Simulation summary

HSE06 predicts that Mn_Ga–Cd_Ga in wurtzite gallium(III) nitride (space group #186) (charge 0, spin 3/2, about Cs symmetry, nucleus: Ga with 4 N at 1.93 to 2.00 Å, 3.17 Å from the atom with the most spin) has a nuclear quadrupole coupling constant (NQCC) of gallium-69 of 17.2 MHz, an EFG asymmetry parameter η of 0.08, a N↑ − N↓ in the atom's Voronoi cell of 0.005 electrons, a s-orbital spin population in the atom's PAW sphere of 0.003 electrons, a p-projected spin magnetization within the atom's PAW sphere of 0.003 electrons and a d-projected spin magnetization within the atom's PAW sphere of -0.001 electrons.